Computed values

Q: What does PBEsol give for the Ga2N5Sc3(010) surface in Immm, No. 71 (8.9 Å thick film)?
A: The electron affinity is 3.33 eV.

Q: What does SCAN+rVV10 give for the (11-20) surface of InAl3P2Sb2 in P3m1 (6.3 Å film)?
A: The electron affinity is 4.50 eV.

Task: estimate the r2SCAN result for the Nb2O3(10-11) surface in R-3, No. 148 (12.5 Å thick film).
Answer: electron affinity 4.02 eV

Task: estimate the HSE06 result for the GaIn3N5Sc(11-20) surface in R3m, No. 160 (6.9 Å thick film).
Answer: electron affinity 3.64 eV

Q: What does r2SCAN give for the Cu2HfS3(110) surface in C2/m, No. 12 (7.2 Å thick film)?
A: The electron affinity is 4.16 eV.

Task: estimate the HSE12s result for the Cd3Mg2S5(100) surface in I-4m2, No. 119 (4.1 Å thick film).
Answer: electron affinity 3.34 eV

Q: What does HSE06 give for the AlGa2InO6(11-20) surface in R-3, No. 148 (7.8 Å thick film)?
A: The electron affinity is 4.52 eV.

Q: What does HISS give for a two-dimensional crystal of C3NH5Br in P-1, No. 2 (1 ML)?
A: The electron affinity is 2.58 eV.

Task: estimate the HSE03 result for the (010) surface of HgZn2Se3 in Cc (6.2 Å film).
Answer: electron affinity 3.88 eV

Q: What does r2SCAN give for the (010) surface of Na2Li2NpO5 in Cm (4.5 Å film)?
A: The electron affinity is 2.32 eV.

Q: What does r2SCAN+SOC give for the In2MoO8Te(010) surface in Cmmm, No. 65 (10.4 Å thick film)?
A: The electron affinity is 5.35 eV.

Task: estimate the HSEsol result for the MgSe2Zn(010) surface in Pmc2_1, No. 26 (21.3 Å thick film).
Answer: electron affinity 3.63 eV

Q: What does PBEsol give for a film, in (100) orientation, of InP (roughly 14 Å in thickness, outermost P sites occupied by Sb)?
A: The electron affinity is 3.97 eV.

Q: What does PBEsol give for the AgSSrTe2Y(010) surface in Cmcm, No. 63 (7.1 Å thick film)?
A: The electron affinity is 2.73 eV.

Task: estimate the r2SCAN result for the CdPb3S5Sn(11-20) surface in R3m, No. 160 (8.2 Å thick film).
Answer: electron affinity 3.14 eV

Task: estimate the r2SCAN+rVV10 result for a two-dimensional crystal of Bi2S2Te in R-3m, No. 166 (2-layer).
Answer: electron affinity 4.90 eV

Q: What does vdW-DF3-opt2 give for the Mg3O4Zn(100) surface in P4/nmm, No. 129 (6.0 Å thick film)?
A: The electron affinity is 3.67 eV.

Q: What does HSE06+D3 give for a two-dimensional crystal of BiSb5SeTe8 in Cm, No. 8 (2-layer) (remark: doubtful)?
A: The electron affinity is 4.18 eV.

Task: estimate the LDA result for a two-dimensional crystal of AsSe2 in C2/m, No. 12 (2-layer).
Answer: electron affinity 4.32 eV

Task: estimate the HSE06 result for a film, in (001) orientation, of Cd4MgO5 (roughly 9 Å in thickness, outermost Cd sites occupied by Zn).
Answer: electron affinity 4.47 eV

Task: estimate the r2SCAN result for the Br6Li2MnTl(100) surface in P-1, No. 2 (10.4 Å thick film) (remark: doubtful: the cells may differ in a second way, such as a distortion that only some of them made, so their differences needn't come from the stated change).
Answer: electron affinity 6.25 eV

Q: What does r2SCAN+D3(BJ) give for the Se3Ti2(010) surface in P2_1/m, No. 11 (5.3 Å thick film)?
A: The electron affinity is 4.85 eV.

Task: estimate the GAM result for the RbSe2Ti(001) surface in C2/c, No. 15 (11.0 Å thick film).
Answer: electron affinity 3.81 eV

Q: What does PBEsol give for a two-dimensional crystal of Ga2SeTe?
A: The electron affinity is 3.92 eV.